crystal & case & method & remark & result \\
\hline
Si on Hf's site near the interface of orthorhombic Hf0.5Zr0.5O2(100) on amorphous SiO2 & 6.3 Å into the orthorhombic Hf0.5Zr0.5O2 from interface 1, at a site bonded to 7 O & HSE06 & one site in one model; a metastable level; involves a charge at which the stack's own anions bond to each other; this method missed its lab check; includes rebonding & vertical +2→+1 CTL above the VBM of o-Hf$_{0.5}$Zr$_{0.5}$O$_2$ 5.37 eV; reorganization energy in the final charge state, q = +2 → +1 4.07 eV; mass-weighted displacement ΔQ between charge states +2 and +1 12.0 amu^½ Å \\
O vacancy in the interfacial region of orthorhombic Hf$_{0.5}$Zr$_{0.5}$O$_2$(100) on amorphous Al$_2$O$_3$ & 3-coordinated site (all Al) in amorphous Al$_2$O$_3$, 5.1 Å away from interface 2 & HSE06 & one site in one model; a metastable level; this method missed its lab check; includes rebonding & vertical +1→0 CTL above the VBM of o-Hf$_{0.5}$Zr$_{0.5}$O$_2$ 4.79 eV; reorganization energy in the final charge state, q = +1 → 0 1.60 eV; vertical 0→+1 CTL above the VBM of o-Hf$_{0.5}$Zr$_{0.5}$O$_2$ 0.96 eV; reorganization energy in the final charge state, q = 0 → +1 2.23 eV; mass-weighted displacement ΔQ between charge states +1 and 0 4.6 amu^½ Å \\